Simulation summary

- MgNi3B [Pm-3m]: r2SCAN meta-GGA magnetization M 0.11 μ_B/atom
- PbBi2NiO6 [R3]: HSE06 hybrid DFT maximum absolute local magnetic moment on Ni (atomic-sphere integration) 1.72 Bohr magnetons
- tetragonal Rb2KOsO4 [I4/mmm], Mössbauer signal from 189Os nuclei: r2SCAN meta-GGA Os IS (vs. 189Ir source) -3.04 mm/s
- trigonal AgGaP2Se6 [P-31c]: r²SCAN+rVV10 computed minimum vertical gap between the valence and conduction bands 0.88 eV; vs expt.: AgGaP2Se6 (α, orthorhombic, Pbca): band gap = 2.6 eV